Crystal; Symmetry; Case; Functional; Remark; Result
V4SeS3; No. 6; -; DFT-r2SCAN; -; "average nearest-neighbor distance around S (CN = 6) 2.441 Å; average nearest-neighbor distance around Se (CN = 6) 2.524 Å"
ZnN6; No. 5; N-site F (site 4 of 8), doped with 8.33% fluorine; DFT-HSE06; -; "lattice constant a 11.14 Å; c-axis length 7.277 Å; ⟨d⟩ from the doped site to its 2 NNs 1.516 Å; relative change in volume per atom -0.428 %"
lithium metaplumbate; -; slab model of the (010) surface, thickness ≈ 14 Å, Sn substituted for the outermost Pb; DFT-PBEsol; -; calculated VBM–CBM gap 1.07 eV
Sr4RuGaO8; No. 65; neutral Sr self-interstitial, 28-atom simulation cell, with respect to the elemental phases; DFT-r2SCAN; "not the ground state; doubtful"; energy of formation 1.50 eV
Ir3RhAl12; No. 44; -; SOGGA11; -; "DOS within ~0.4 eV of E_F 0.215 states/eV per atom; excess enthalpy over a mechanical mixture of P63/mmc IrAl3 and P63/mmc RhAl3 1.856 meV per atom"
Sr2CaZn9; No. 12; -; DFT-HSE06; -; DOS within ~0.4 eV of E_F 0.393 states/eV per atom
Y4AlSiNO8; No. 14; N-site C, 1 of 4 replaced; DFT-HSE06; -; "lattice constant a 7.633 Å; unit cell dimension b 10.40 Å; c-axis length 10.83 Å; ⟨d⟩ from the doped site to its 2 NNs 1.838 Å; relative change in volume per atom 0.545 %"
Ti2Cr2AlC3; P63/mmc; Mn substituting for Cr, 25% Mn; DFT-PBEsol; -; "DOS within ~0.4 eV of E_F 0.501 states/eV per atom; spin polarization ratio near the Fermi energy 3.38 %; net spin magnetic moment per cell 4.12 Bohr magnetons; maximum site-projected spin moment 1.596 Bohr magnetons"
AuAgCu2; Pmmm; (110) surface, 8.8 Å film; DFT-r2SCAN; -; "average nearest-neighbour interatomic distance 2.616 Å; geometric slab thickness excluding atomic radii 6.936 Å; shortest interatomic contact 2.562 Å"
SrSn2Te3; No. 26; neutral Te-on-Sn antisite (6-fold site), periodic cell with 24 atoms; DFT-PBEsol; doubtful; "net spin magnetic moment per cell 0.346 Bohr magnetons; maximum site-projected spin moment 0.083 Bohr magnetons"
HfVO4; No. 14; (001) surface plane, d_slab = 4.9 Å; vdW-DF; -; maximum site-projected spin moment 0.926 Bohr magnetons
PdSn2; No. 225; neutral vacant Sn site, supercell of 24 atoms, under palladium-rich conditions; DFT-HSE06; doubtful: it includes the strain energy of another functional's geometry; energy of formation 0.33 eV
Li3In2; No. 166; -; DFT-PBEsol; -; DOS within ~0.2 eV of E_F 0.207 states/eV per atom
HfZrSe10; Amm2; -; DFT (LDA); -; ΔH_f -0.70 eV atom⁻¹
LaYNi4Ga2; No. 187; -; DFT-PBEsol; -; DOS within ~0.4 eV of E_F 0.624 states/eV per atom
CsSnBi; P63mc; (11-20) surface, 9.2 Å film; DFT-HSE06; doubtful: it includes the strain energy of another functional's geometry; surface energy σ 0.30 J/m2